First-principles data

| formula | case | theory | remark | C 1s core-level binding energy (CLBE, from the surface's pre-adsorption vacuum level, aligned to one measured peak) [eV] |
|---|---|---|---|---|
| hydroxylated α-Al2O3(0001), with 15.3 bridging OH per nm² | C atom (in a molecule with no bond to the surface; bonded to 2 H and 2 C) of intact adsorbed (2,4-dimethylpentadienyl)(ethylcyclopentadienyl)ruthenium, coverage 0.73 per nm² | HSE06 ΔSCF on r2SCAN+rVV10 geometries | its lab check passed, but had no case like this | 289.76 |